glassy Al17.6Y13.4Hf10.9O37.8N20.3; r²SCAN (remark: a learned potential made the glass); ε(0) 15.6
glassy tin zinc hafnium silicon oxide (Sn0.58Zn0.22Hf0.14Si0.06O1.78); r²SCAN (remark: a learned potential made the glass); ε(0) 14.8